DFT results

Formula, Symmetry, Functional, Result, expt.
GaFeIr2, Fm-3m, r2SCAN meta-GGA, CIELAB lightness L* 78; a* -2; CIELAB b* -1; C* 2, -
RhFe4, C2/m, r2SCAN meta-GGA, magnetic polarization J 2.29 T; spin polarisation at the Fermi level -38 %, Fe0.8Rh0.2 (alloy): saturation moment per atom 2.42 μB